With r²SCAN, we obtain for La_Ti substitutional defect in amorphous Ru50Ti50 (avg. over sites) (remark: a learned potential made the glass) a QTAIM charge of La of 0.78 e, a La Bader volume of 19.0 Å3, a magnetic moment of the lanthanum atom, m(La) of 0 Bohr magnetons and a minimum interatomic distance to La of 2.55 Å.
With r²SCAN, we obtain for La migration by the vacancy mechanism in Ta2N (space group P-31m) (on Ta's site, paired with a vacancy of Ta) a Q_B(La, TS) from Bader charge analysis of 1.13 e, a magnetic moment of La at the transition state of 0 Bohr magnetons, a relaxation volume ΔV_rel at the transition state of 9.8 Å3, a d_min(La-N) at the TS of 2.37 Å and a d_min(La-Ta) at the TS of 2.98 Å.